DFT results

Mo2ReS5Te in Cm, two-dimensional crystal, 1 layer by r2SCAN+D3(BJ)-ATM+SOC -> electronic DOS in a window of about ±0.2 eV centered on the Fermi energy 0.426 states/eV per atom